Computed values

Within r²SCAN+SOC, a Te atom occupying a P lattice site (9-fold site) in magnesium cobalt phosphide (MgCo6P4) (space group P-6m2, hexagonal) (substitution level 1/12) is found to have a density of states N(E) averaged over approximately EF ± 0.4 eV of 0.588 states/eV per atom.
Pt2CuAl intermetallic (space group Pmmm, orthorhombic) was studied in DFT (PBEsol), where its density of states N(E) averaged over approximately EF ± 0.4 eV equals 0.248 states/eV per atom, its G_VRH equals 82.14 GPa, its Young's modulus E in the Hill approximation equals 219.2 GPa, its ν (Hill average) equals 0.334, its polycrystalline longitudinal sound velocity equals 4.744 km/s and its transverse sound velocity vt of the polycrystalline aggregate equals 2.367 km/s.
Within GAM, Pt5Pd intermetallic (space group P4/mmm, tetragonal) is found to have a density of states N(E) averaged over approximately EF ± 0.4 eV of 1.656 states/eV per atom.
Within optPBE-vdW, Zn substituting for Ag (site 3 of 3) in Ag3Cu (space group P4/nmm) (1 in 24) is found to have a density of states N(E) averaged over approximately EF ± 0.4 eV of 0.294 states/eV per atom.